First-principles data

According to DFT-HSE06, Ca₂Zn₃Se₃TeS in Cm, #8 has a Ca-site bond length averaged over the 4 nearest neighbours of 2.923 angstrom.